Calculated properties

Crystal; System; Theory; Remark; Result
surface reaction AlH(Me-amd)(ads) → AlH(ads) + Me-amd(ads) on Ru(0001); Me-amd: N,N'-dimethylacetamidinate; RPBE//rev-vdW-DF2; this method puts whole depositions too far uphill; surface reaction energy ΔE, each adsorbate in its own cell 1.27 eV
MoH2(ad) → MoH(ad) + H(ad) on β-Mo2N(001) (Mo/N-terminated); -; r²SCAN+rVV10//rev-vdW-DF2; this method puts whole depositions too far uphill; surface reaction energy ΔE, each adsorbate in its own cell 0.62 eV
NH2NH(a) → NHNH(a) + H(a) on the W(110) facet; -; optB88-vdW//rev-vdW-DF2; not checked against measurements; surface reaction energy ΔE, each adsorbate in its own cell -0.77 eV
N(CH3)3(a) → CH3N(CH2)CH3(a) + H(a) on the Cu(111) facet; -; r²SCAN+rVV10//rev-vdW-DF2; not checked against measurements; surface reaction energy ΔE, each adsorbate in its own cell 0.75 eV
reaction AlH2(Cp)* → AlH(Cp)* + H* on Al-terminated Al3Ta(110); -; r²SCAN+rVV10//rev-vdW-DF2; this method puts whole depositions too far uphill; surface reaction energy ΔE, each adsorbate in its own cell 0.83 eV
amorphous Si3N4 surface terminated with 4.3 NH2 and 4.3 NH per nm²; etch step (*N)3Si(NH2) + HF(g) → (*N)2SiF(NH2) + *NH (HF breaking the Si-N back bond), Si site, reactant r(Si-N) = 1.72, 1.75, 1.77, 1.77 Å, rupture of the 1.77 Å bond, A_cell = 1.16 nm²; HSE06-D3(BJ)//r²SCAN+rVV10 with a ωB97M-V cluster correction; "not checked against measurements; its edge-sharing tetrahedra may be unusually reactive; one patch of a glass that a learned potential made; one site of one small amorphous model; the surface is metastable, as it has a lower form"; ΔE_rxn from isolated reactants to product -1.15 eV
reaction EtCpH* → (EtCp)* + H* on Al/Co-terminated CoAl(110); EtCpH: 1-ethylcyclopentadiene; RPBE//rev-vdW-DF2; not checked against measurements; surface reaction energy ΔE, each adsorbate in its own cell -0.37 eV
decomposition of adsorbed Mo(C2H4)Cl3 to adsorbed MoCl3 and adsorbed C2H4 on the Mo(110) surface; -; rev-vdW-DF2; this method puts whole depositions too far uphill; surface reaction energy ΔE, each adsorbate in its own cell 0.52 eV
amorphous HfO2 with 6.7×10¹⁴ OH/cm²; "reaction O-H* + HfCp2Me2 → O-Hf(C5H5)2Me* + CH4 (HfCp2Me2 = bis(cyclopentadienyl)dimethylhafnium) at a full inhibitor layer of acetylacetone (enol) (bound by Hacac + OH* → C5H7O2* + H2O; 3.3 per nm²), less one molecule per cell,, simulation cell cross-section 1.19 nm²"; rev-vdW-DF2//r²SCAN+rVV10; "not checked against measurements; one patch of a glass that a learned potential made"; reaction energy to the adsorbed products, relative to the separated reactants 0.79 eV
amorphous SiO2 with 4.1×10¹⁴ OH/cm²; "reaction [C5H9O2]* + Hf(NMe2)4 → NMe2* + [C5H9O2]Hf(NMe2)3 (Hf(NMe2)4 = tetrakis(dimethylamido)hafnium) at a full inhibitor layer of pivalic acid (bound by tBuCOOH + OH* → C5H9O2* + H2O; 2.8 per nm²), less one molecule per cell,, simulation cell cross-section 1.45 nm²"; HSE06-D3(BJ)//r²SCAN+rVV10; "not checked against measurements; one patch of a glass that a learned potential made; the separated products may be too high; the slab has a lower form"; net reaction energy with reactants and products at infinite separation -0.62 eV
the reaction Ti(N(CH3)2)3(Cp)* → Ti(CH3NCH2)(N(CH3)2)2(Cp)* + H* on Si-terminated C54-TiSi2(111); -; rev-vdW-DF2; this method puts whole depositions too far uphill; surface reaction energy ΔE, each adsorbate in its own cell 0.16 eV
HCl_ads → Cl_ads + H_ads on NiSi(111), Ni/Si-terminated; -; RPBE//rev-vdW-DF2; not checked against measurements; surface reaction energy ΔE, each adsorbate in its own cell -1.82 eV
the reaction CH2C(C)NCHC* + O* → CHC(C)NCHC* + OH* on Ni(111); -; rev-vdW-DF2; not checked against measurements; surface reaction energy ΔE, each adsorbate in its own cell 0.31 eV
the reaction CHNH* → CH* + NH* on Ni-terminated δ-Ni2Si(100) (axes b < a < c); -; r²SCAN+rVV10//rev-vdW-DF2; not checked against measurements; surface reaction energy ΔE, each adsorbate in its own cell 0.35 eV
decomposition of adsorbed CHC(C)O to adsorbed CCO and adsorbed CH on the Ir(211) surface; -; r²SCAN+rVV10//rev-vdW-DF2; not checked against measurements; surface reaction energy ΔE, each adsorbate in its own cell -0.06 eV
amorphous phase of SrTiO3; reaction Ti-O + H2O → Ti-OH + H-O of one molecule with one Ti-O bond, single site picked for low TS energy, d(Ti–O) = 1.8 Å, attacked Ti coordination 5 O, leaving O coordination 1 Ti + 3 Sr, angles to the bond at that O = 100°, 100°, 106°; rev-vdW-DF2 on r²SCAN+rVV10 geometries; "the same calculation in r2SCAN+rVV10 missed its lab check on reaction energies; a learned potential made the glass; other bonds change too; the search is unsure in glasses with a metal; the attacked bond doesn't fully break"; net reaction energy E_rxn (reference: molecule in vacuum and empty glass matrix, negative values favorable) -0.54 eV